DFT results

| compound | theory | remark | reaction energy from total electronic energies [eV] | ΔG_rxn (200 °C, each gas at 1 bar) [eV] | ΔG_rxn (300 °C, each gas at 1 bar) [eV] | ΔG_rxn (400 °C, each gas at 1 bar) [eV] |
|---|---|---|---|---|---|---|
| reaction 31/2 [NiCl2]2(g) + 55/4 SiH4(g) → Ni31Si12(s) + 7/4 SiCl4(g) + 55 HCl(g) | RPBE//rev-vdW-DF2 | this method missed its lab check, putting depositions too far uphill | -44.19 | -55.71 | -58.01 | -60.34 |